Computed values

## monoclinic Zr₂Ti₂SeS₇ (space group Cm, no. 8)
GFN1-xTB (tight binding) results
remark: doubtful: it includes the strain energy of another functional's geometry
enthalpy of mixing ΔH_mix from the P2/m end members ZrTiSe₄ and ZrTiS₄: -18.59 meV/atom